First-principles data

r²SCAN+rVV10 run on orthorhombic La₃Sb₄Te₄Y in No. 25 finished: E_f = -1.44 eV atom⁻¹
r²SCAN run on cubic Cs₂S₃Sn₂ in No. 199 finished: E_f = -0.92 eV atom⁻¹
HSE06 run on PbZrO3 in Pbam, no spin finished: E_f = -2.54 eV atom⁻¹
r²SCAN+rVV10 run on monoclinic Bi₂Mo₃Te₃ in No. 11 finished: E_f = -0.14 eV atom⁻¹
r²SCAN run on orthorhombic CuNi₃O₆ in No. 65 finished: E_f = -0.94 eV atom⁻¹
r²SCAN run on CaAl2O4 in P21 finished: E_f = -3.31 eV atom⁻¹; vs experiment: CaAl2O4 (amorphous): formation enthalpy = -550 kcal/mol
HSE06 run on BeGe4O9 in P21/m finished: E_f = -1.84 eV atom⁻¹
r²SCAN run on orthorhombic RhSn₃ in No. 64 finished: E_f = -0.27 eV atom⁻¹
r²SCAN run on hexagonal Bi₃O₁₃PbSi₃Y in No. 173 finished: E_f = -2.40 eV atom⁻¹
r²SCAN+D4 run on orthorhombic ClFOSe in No. 29 finished: E_f = -1.01 eV atom⁻¹
r²SCAN run on triclinic AlK₂Na₄O₃ in No. 2 finished: E_f = -1.43 eV atom⁻¹
r²SCANh run on tetragonal As₁₂HgSi₆Zn₅ in No. 82 finished: E_f = -0.26 eV atom⁻¹
r²SCAN+rVV10 run on monoclinic BaCu₂GeTe₄ in No. 9, nonmagnetic calculation finished: E_f = -0.57 eV atom⁻¹
HSE06+D3 run on ZnGa2SiSb4 in I-42m finished: E_f = -0.07 eV atom⁻¹
r²SCAN+D4 run on orthorhombic Ac₂HO₂P in No. 44 finished: E_f = -2.49 eV atom⁻¹
r²SCAN run on cubic CdCo₂Ti₃ in No. 227 finished: E_f = -0.04 eV atom⁻¹